First-principles data

When a Zn atom (bonded to 4 O; 3.33 Å from the defect) at interstitial H (charge -1; as H on metal; nearest metals Zn at 1.7 Å, Zn at 1.7 Å, In at 2.6 Å, Ga at 3.3 Å and Zn at 3.3 Å) in amorphous InGaZnO4 is calculated with HSE06 on r²SCAN geometries (remark: such values missed their lab check; a learned potential made the glass; usually not the lowest form at this charge), the zinc-67 quadrupolar coupling C_Q is 17.8 MHz. We ran r2SCAN meta-GGA on a Zn atom (bonded to 4 O at 1.94 to 2.08 Å) in non-crystalline In-Zn oxide of metal composition In:Zn = 1:3 (defect-free, melt-quenched sample 1) (remark: such values missed their lab check; a learned potential made the glass) and found that its zinc-67 quadrupolar coupling C_Q is 29.8 MHz and its EFG asymmetry parameter η is 0.66.